1. Cu<sub>5</sub>Ir (P4/mmm, #123): r²SCAN+SOC D(E) averaged from about 0.2 eV below to about 0.2 eV above E<sub>F</sub> 0.524 states/eV per atom
2. Ir<sub>2</sub>PtSi<sub>2</sub> (P-3m1, #164): HSE06 D(E) averaged from about 0.2 eV below to about 0.2 eV above E<sub>F</sub> 0.242 states/eV per atom
3. Ni<sub>2</sub>PdLa<sub>3</sub> (P4/mmm, #123): LDA D(E) averaged from about 0.2 eV below to about 0.2 eV above E<sub>F</sub> 0.929 states/eV per atom
4. Ni<sub>2</sub>Co<sub>3</sub>Ru<sub>3</sub> (Immm, #71): TASK D(E) averaged from about 0.2 eV below to about 0.2 eV above E<sub>F</sub> 1.185 states/eV per atom, spin polarization ratio near the Fermi energy -9.39 %, maximum spin magnetic moment on a single atom 1.892 Bohr magnetons